First-principles data

crystal & symmetry & method & result \\
\hline
monoclinic Ca2 O8 Zr3 & C2/m & DFT-r2SCAN & electron density of states mass 1.3 m_e; effective density of conduction states at 300 K 3.7e+19 per cm³; distance to the next conduction band 0.37 eV; hole mass 2.6 m_e; hole density of states mass 7.2 m_e; effective density of valence states at 300 K 4.9e+20 per cm³ \\
tetragonal Ir4 Ni1 Ru4 & I4/mmm & DFT-r2SCAN & plasma frequency 5.34 eV; rms Fermi velocity 4.45 ×10⁵ m/s; resistivity times mean free path 8.41 ×10⁻¹⁶ Ω m²; lowest plasma frequency 4.94 eV; highest plasma frequency 6.08 eV; resistivity times mean free path along best axis 6.46 ×10⁻¹⁶ Ω m² \\